{"compound": "Ba6Nb2O11", "space_group": "P1", "method": "DFT (PBE)", "D_calc [g/cm³]": 5.54, "E_compound − E_competing phases [meV per atom]": 29, "atomisation energy per atom [eV per atom]": 5.92, "expt.": "Ba6Nb2O11 (phase not stated): density = 5.98 g/cm³"}
{"compound": "MnRuOs", "space_group": "Amm2", "method": "r2SCAN meta-GGA", "D_calc [g/cm³]": 14.15, "E_compound − E_competing phases [meV per atom]": 88, "atomisation energy per atom [eV per atom]": 5.87, "total DOS at the Fermi energy [per eV per atom]": 0.72}
{"compound": "Li2ZrTeO6", "space_group": "R3, no. 146", "method": "DFT (PBE)", "D_calc [g/cm³]": 4.94, "E_compound − E_competing phases [meV per atom]": 13, "atomisation energy per atom [eV per atom]": 5.14}
{"compound": "ZrH", "space_group": "P42/m", "method": "r2SCAN meta-GGA", "D_calc [g/cm³]": 6.14, "E_compound − E_competing phases [meV per atom]": 65, "atomisation energy per atom [eV per atom]": 4.43, "total DOS at the Fermi energy [per eV per atom]": 0.29}
{"compound": "CoTiNb2S6", "space_group": "P6322, no. 182", "method": "r2SCAN meta-GGA", "D_calc [g/cm³]": 4.64, "E_compound − E_competing phases [meV per atom]": 49, "atomisation energy per atom [eV per atom]": 5.22, "total DOS at the Fermi energy [per eV per atom]": 0.41}
{"compound": "Cu3TiO4", "space_group": "C2/m, no. 12", "method": "r2SCAN meta-GGA", "D_calc [g/cm³]": 5.30, "atomisation energy per atom [eV per atom]": 5.06}
{"compound": "Li6OF4", "space_group": "C2/m, no. 12", "method": "r2SCAN meta-GGA", "D_calc [g/cm³]": 2.36, "atomisation energy per atom [eV per atom]": 4.18}
{"compound": "Pb2CrOsO6", "space_group": "R-3", "method": "r2SCAN meta-GGA", "D_calc [g/cm³]": 10.29, "E_compound − E_competing phases [meV per atom]": 51, "atomisation energy per atom [eV per atom]": 4.92}
{"compound": "FeTa2Se6", "space_group": "P-31m", "method": "r2SCAN+rVV10", "D_calc [g/cm³]": 7.33, "E_compound − E_competing phases [meV per atom]": 33, "atomisation energy per atom [eV per atom]": 4.91}
{"compound": "bischofite (MgCl2·6H2O)", "method": "r2SCAN+D3", "D_calc [g/cm³]": 1.66, "E_compound − E_competing phases [meV per atom]": 1, "expt.": "density = 1.56 g/cm³ (bischofite)"}
{"compound": "HfNb4BC4", "space_group": "R-3m, no. 166", "method": "r2SCAN meta-GGA", "D_calc [g/cm³]": 8.66, "E_compound − E_competing phases [meV per atom]": 59, "atomisation energy per atom [eV per atom]": 7.61, "total DOS at the Fermi energy [per eV per atom]": 0.31}
{"compound": "ArCr2CCl2", "space_group": "P-3m1, no. 164", "method": "r2SCAN+rVV10", "D_calc [g/cm³]": 3.69, "E_compound − E_competing phases [meV per atom]": 21, "atomisation energy per atom [eV per atom]": 3.70}
{"compound": "CuMnF5", "space_group": "C2/c, no. 15", "method": "r2SCAN meta-GGA", "D_calc [g/cm³]": 4.01, "E_compound − E_competing phases [meV per atom]": 32, "atomisation energy per atom [eV per atom]": 4.02, "total DOS at the Fermi energy [per eV per atom]": 0.15}
{"compound": "Cu2GaTe3", "space_group": "Cc, no. 9", "method": "r2SCAN+rVV10", "D_calc [g/cm³]": 6.16, "E_compound − E_competing phases [meV per atom]": -3, "atomisation energy per atom [eV per atom]": 3.37, "total DOS at the Fermi energy [per eV per atom]": 0.40}
{"compound": "Mg2FeWO6", "space_group": "P1, no. 1", "method": "r2SCAN+U", "D_calc [g/cm³]": 5.82}
{"compound": "BaFe2P2", "space_group": "I4/mmm, no. 139", "method": "r2SCAN meta-GGA", "D_calc [g/cm³]": 5.35, "E_compound − E_competing phases [meV per atom]": -122, "atomisation energy per atom [eV per atom]": 4.44, "total DOS at the Fermi energy [per eV per atom]": 0.13}
{"compound": "H3POCl2", "space_group": "P1, no. 1", "method": "r2SCAN+D4", "D_calc [g/cm³]": 1.76}
{"compound": "Ti3TaNb4", "space_group": "Im-3m", "method": "DFT (PBE)", "D_calc [g/cm³]": 8.17, "E_compound − E_competing phases [meV per atom]": 57, "atomisation energy per atom [eV per atom]": 6.43, "total DOS at the Fermi energy [per eV per atom]": 1.93}
{"compound": "Nd8Pt9Sb7", "space_group": "F-43m, no. 216", "method": "r2SCAN meta-GGA", "D_calc [g/cm³]": 10.31, "E_compound − E_competing phases [meV per atom]": 72, "total DOS at the Fermi energy [per eV per atom]": 0.23}
{"compound": "ThTiO4", "space_group": "I41/amd, no. 141", "method": "r2SCAN meta-GGA", "D_calc [g/cm³]": 6.38, "E_compound − E_competing phases [meV per atom]": 32, "atomisation energy per atom [eV per atom]": 7.37}
{"compound": "CsCu3Si4O12", "space_group": "C2/m, no. 12", "method": "r2SCAN meta-GGA", "D_calc [g/cm³]": 4.10, "E_compound − E_competing phases [meV per atom]": 25, "atomisation energy per atom [eV per atom]": 5.45, "total DOS at the Fermi energy [per eV per atom]": 0.21}
{"compound": "Fe4F13", "space_group": "Cm, no. 8", "method": "PBE+U", "D_calc [g/cm³]": 3.31}
{"compound": "P3N3Br10", "space_group": "Cm, no. 8", "method": "PBE+D3", "D_calc [g/cm³]": 3.13}
{"compound": "Fe3CuN", "space_group": "Pm-3m, no. 221", "method": "r2SCAN meta-GGA", "D_calc [g/cm³]": 7.51, "E_compound − E_competing phases [meV per atom]": 67, "atomisation energy per atom [eV per atom]": 4.54, "total DOS at the Fermi energy [per eV per atom]": 0.63}
{"compound": "MoCl5", "space_group": "C2/m, no. 12", "method": "DFT (PBE)", "D_calc [g/cm³]": 2.29, "E_compound − E_competing phases [meV per atom]": -13, "atomisation energy per atom [eV per atom]": 3.11, "total DOS at the Fermi energy [per eV per atom]": 0.60, "expt.": "MoCl5 (monoclinic, C2/m): density = 2.93 g/cm³ (298 K)"}
{"compound": "Mn7B8", "space_group": "Cm, no. 8", "method": "DFT (PBE)", "D_calc [g/cm³]": 6.15, "E_compound − E_competing phases [meV per atom]": 106, "atomisation energy per atom [eV per atom]": 5.51, "total DOS at the Fermi energy [per eV per atom]": 0.60}
{"compound": "Ni3Zn", "space_group": "I4/mmm, no. 139", "method": "r2SCAN meta-GGA", "D_calc [g/cm³]": 9.11, "E_compound − E_competing phases [meV per atom]": 16, "atomisation energy per atom [eV per atom]": 3.97, "total DOS at the Fermi energy [per eV per atom]": 0.64}
{"compound": "Cu2MgSnS4", "space_group": "I-42m, no. 121", "method": "r2SCAN+rVV10", "D_calc [g/cm³]": 4.06, "E_compound − E_competing phases [meV per atom]": 29, "atomisation energy per atom [eV per atom]": 3.96}
{"compound": "InTaO3", "space_group": "Pm-3m, no. 221", "method": "r2SCAN meta-GGA", "D_calc [g/cm³]": 8.68, "E_compound − E_competing phases [meV per atom]": 210, "atomisation energy per atom [eV per atom]": 6.06, "total DOS at the Fermi energy [per eV per atom]": 0.09}
{"compound": "CsCrTe", "space_group": "P4/nmm", "method": "r2SCAN+rVV10", "D_calc [g/cm³]": 5.20, "E_compound − E_competing phases [meV per atom]": 147, "atomisation energy per atom [eV per atom]": 2.97}
{"compound": "MgFeO2", "space_group": "I41/amd, no. 141", "method": "PBE+U", "D_calc [g/cm³]": 4.55}
{"compound": "LiFe2F6", "space_group": "P42/mnm, no. 136", "method": "r2SCAN+rVV10", "D_calc [g/cm³]": 3.98, "E_compound − E_competing phases [meV per atom]": -26, "atomisation energy per atom [eV per atom]": 4.60}